Simulation summary

## a-InGaZnO$_{4}$ at a low density of 5.53 g/cm³, Ga atom (bonded to 4 O; 3.84 Å from the defect) at interstitial H (charge -1; as a hydroxyl; nearest metals Ga at 2.4 Å, Zn at 2.5 Å, Zn at 2.5 Å, Zn at 2.9 Å and Ga at 3.1 Å)
HSE06 on r²SCAN geometries results
remark: such values missed their lab check; a learned potential made the glass; it may ionize in a larger cell; metals trap two of the electrons, and in HSE06 such forms are almost never as stable as charge +1; includes a lasting rearrangement of the glass; the sign means little, as η is near 1
⁷¹Ga NMR quadrupolar coupling parameter C_Q: 13.8 MHz